DFT results

Formula; System; Functional; Result
gas-phase reaction Ru(C2H5)Cp(CO)2 + Si(OH)(NH2)3 → Ru(OSi(NH2)3)(C2H5)(CO)2 + CpH; "second reactant: a molecular model of a silanol on nitride; surface modeled: silicon nitride"; ωB97X-D3(BJ); "Ru–C bond distance (reacting bond, first reactant) 2.25 angstrom; MBO(Ru–C) for the reacting bond in the first reactant 1.82; Hirshfeld stockholder charge of the first reactant's ruthenium atom 0.33 e; reacting H-O bond distance in reactant 2 0.96 angstrom; Mayer bond order in reactant 2 of the H–O bond involved in the reaction 0.94"
the transition state of the gas-phase protolysis Ru(CH3)Cp(CO)2 + N2H4 → Ru(NH2NH)Cp(CO)2 + CH4; singlet path; ωB97X-D3(BJ); "interatomic distance R(Ru-C) of the cleaving bond 2.29 angstrom; Mayer bond order for the Ru-C bond being cleaved 0.56; interatomic distance R(H-N) of the cleaving bond 1.30 angstrom; Mayer bond order for the H-N bond being cleaved 0.37; length of the developing ruthenium–nitrogen bond 2.09 angstrom; Mayer bond order (MBO) of the Ru–N bond being formed 0.91"
transition state of the gas-phase silylation Ru(EtCp)(dmpd) + SiH4 → Ru(SiH3)(dmpd) + EtCpH; "singlet path; EtCpH: 1-ethylcyclopentadiene, dmpd: 2,4-dimethylpentadienyl"; ωB97X-D3(BJ); "interatomic distance R(Ru-C) of the cleaving bond 2.09 angstrom; Mayer bond order for the Ru-C bond being cleaved 1.65; interatomic distance R(H-Si) of the cleaving bond 2.24 angstrom; Mayer bond order for the H-Si bond being cleaved 0.15; length of the developing ruthenium–silicon bond 2.36 angstrom; Mayer bond order (MBO) of the Ru–Si bond being formed 0.82"
the transition state of the gas-phase reaction Ru(EtCp)(dmpd) + Si(NH2)4 → Ru(NHSi(NH2)3)(EtCp) + Hdmpd; "singlet path; second reactant: a molecular model of an amino group; surface modeled: silicon nitride; Hdmpd: 2,4-dimethyl-1,3-pentadiene, dmpd: 2,4-dimethylpentadienyl"; ωB97X-D3(BJ); "interatomic distance R(Ru-C) of the cleaving bond 2.11 angstrom; Mayer bond order for the Ru-C bond being cleaved 1.93; interatomic distance R(H-N) of the cleaving bond 1.39 angstrom; Mayer bond order for the H-N bond being cleaved 0.34; length of the developing ruthenium–nitrogen bond 2.09 angstrom; Mayer bond order (MBO) of the Ru–N bond being formed 0.52"
the gas-phase reaction Ru(C2H5)Cp(CO)2 + SiH(NH2)3 → RuHCp(CO)2 + Si(NH2)3(CH2CH3); "second reactant: a molecular model of a hydride on nitride; surface modeled: silicon nitride"; ωB97X-D3(BJ); "Ru–C bond distance (reacting bond, first reactant) 2.13 angstrom; MBO(Ru–C) for the reacting bond in the first reactant 0.91; Hirshfeld stockholder charge of the first reactant's ruthenium atom 0.33 e; reacting Si-H bond distance in reactant 2 1.49 angstrom; Mayer bond order in reactant 2 of the Si–H bond involved in the reaction 0.95; silicon partial charge in reactant 2 (Hirshfeld scheme) 0.42 e"
product complex of the gas-phase silylation Ru(dmpd)2 + SiH4 → Ru(SiH3)(dmpd) + Hdmpd; "singlet; Hdmpd: 2,4-dimethyl-1,3-pentadiene, dmpd: 2,4-dimethylpentadienyl"; ωB97X-D3(BJ); "Ru–C distance (bond broken in the reaction) 2.15 angstrom; Ru-C Mayer bond order (bond broken by the reaction) 2.25; H–Si distance (bond broken in the reaction) 2.77 angstrom; H-Si Mayer bond order (bond broken by the reaction) 0.00; Ru–Si distance (bond formed in the reaction) 2.36 angstrom; Ru-Si Mayer bond order (bond formed by the reaction) 0.84"
gas-phase reaction RuCp2 + SiH(NH2)3 → RuHCp + Si(NH2)3(cyclo[CHCHCHCHCH]); "second reactant: a molecular model of a hydride on nitride; surface modeled: silicon nitride"; ωB97X-D3(BJ); "Ru–C bond distance (reacting bond, first reactant) 2.17 angstrom; MBO(Ru–C) for the reacting bond in the first reactant 2.44; Hirshfeld stockholder charge of the first reactant's ruthenium atom 0.30 e; reacting Si-H bond distance in reactant 2 1.49 angstrom; Mayer bond order in reactant 2 of the Si–H bond involved in the reaction 0.95; silicon partial charge in reactant 2 (Hirshfeld scheme) 0.42 e"
the transition state of the gas-phase ligand exchange Ru(C2H5)Cp(CO)2 + AlH(CH3)2 → RuHCp(CO)2 + Al(C2H5)(CH3)2; singlet path; ωB97X-D3(BJ); "interatomic distance R(Ru-C) of the cleaving bond 2.81 angstrom; Mayer bond order for the Ru-C bond being cleaved 0.25; interatomic distance R(Al-H) of the cleaving bond 1.65 angstrom; Mayer bond order for the Al-H bond being cleaved 0.58; length of the developing ruthenium–hydrogen bond 2.28 angstrom; Mayer bond order (MBO) of the Ru–H bond being formed 0.28"